DFT results

intermetallic MnFeCo₃Pd₃ (#99), +0.8% equibiaxial strain in (001)
functional: MACE-MPA-0 (machine-learned potential)
energy relative to the unstrained structure: 0.733 meV/atom
mean biaxial stress (tension positive): 1.085 GPa

KAgO (I4/mmm), +4.5% shear strain between [110] and [001]
functional: DFT-r2SCAN
energy relative to the unstrained structure: 1.236 meV/atom
tangential stress: 0.393 GPa

GdLaRu₄Si₄ (gadolinium lanthanum ruthenium silicide) (#65), +0.5% equibiaxial strain in (010)
functional: MACE-MPA-0 (machine-learned potential)
energy relative to the unstrained structure: 0.745 meV/atom
mean biaxial stress (tension positive): 1.361 GPa

L12 Pt₃Ag, under biaxial strain of +1.5% in the (110) plane, other dimensions fixed
functional: PET-OMat-S (machine-learned potential)
energy relative to the unstrained structure: 9.399 meV/atom
mean biaxial stress (tension positive): 6.033 GPa